Calculated properties

r2SCAN predicts that Ba9Pd (P21/m) has a formation energy from the elements of -0.13 eV per atom.
r2SCAN+U+rVV10 predicts that MoBr2Cl (C2/c) has a formation energy from the elements of -0.94 eV per atom.